PBE predicts that orthorhombic O<sub>2</sub>Ti in #62 (+2% biaxial strain in the (010) plane) has a total energy per atom referenced to zero strain of 7.810 meV/atom and a mean in-plane stress (negative in compression) of 3.804 GPa.